{"compound": "Ta at the Σ9 (221)[1-10] symmetric tilt grain boundary in bcc Mo", "system": "1.12 solute atoms per nm²", "method": "GGA-PBEsol", "remark": "the same calculation in r2SCAN missed its lab check", "impurity segregation energy at its preferred segregation site, relative to its preferred site in bulk molybdenum (negative if bound) [eV]": -0.35}